Calculations on the band of the C-C stretch of CH3 bonded to C (mixed with the rock of CH3 bonded to C; the higher in wavenumber of 2 such; one mode per cell) at the reacting site after the step O-HfCl3* + iPrOH → O-HfCl2(OiPr)* + HCl (earlier: HfCl4 binds at O-H and loses Cl as HCl) on (101)-oriented alpha-cristobalite SiO$_{2}$ with 4.9 Q3 Si-OH surface sites per nm² (slab model with a cell area of 1.6 nm²) with rev-vdW-DF2 (remark: not checked against measurements; the product may have lower forms) yield an infrared intensity (per cell, field normal to the surface) of 2.3 km/mol.

With PBEsol, we obtain for the band of the Si-H stretch of SiH bonded to three Si (one mode per cell) at the reacting site after the step Ge2H6(g) → Ge2H5* + H* (at two bonded surface atoms (bare Si and bare Si)) on Si(110) surface with all other sites capped by H (slab model with a cell area of 1.3 nm²) (remark: not checked against measurements; the product may have lower forms) an infrared intensity (per cell, field normal to the surface) of 6.1 km/mol.

With PBEsol, we obtain for the band of the scissor of NH2 bonded to Hf and Si (3 modes per cell) at the reacting site after the step N-H* + HfI4 → N-HfI3* + HI on β-Si3N4(0001) with 6.0 NH2 and 6.0 NH per nm² (1.5 nm² cell) (remark: not checked against measurements; the product may have lower forms) an infrared intensity (per cell, field normal to the surface) of 18 km/mol.

With PBEsol, we obtain for the band of the O-H stretch of OH bonded to Ga (one mode per cell) at the reacting site before the step O-H* + O-SiH3* → (O)2SiH2* + H2 (earlier: SiH3(NiPr2) binds at O-H and loses NiPr2 as HNiPr2) on a-InGaZnO$_{4}$ (6.9 OH/nm²) (slab model with a cell area of 1.2 nm²) (remark: not checked against measurements; one small patch, and a learned potential made the glass; rough, from few k-points) an infrared intensity (per cell, summed over both in-plane directions) of 41 km/mol.

Calculations on the band of the up-and-down vibration of H bonded to three Ru (one mode per cell) at the reacting site after the step Pt(MeCp)Me3 → C9H15Pt* + H* (Pt(MeCp)Me3 dissociates at a C-H bond of the ring's methyl) on bare Ru(0001) (1.0 nm² cell) with rev-vdW-DF2 (remark: not checked against measurements; the product may have lower forms) yield an infrared intensity (per cell, field normal to the surface) of 0.1 km/mol.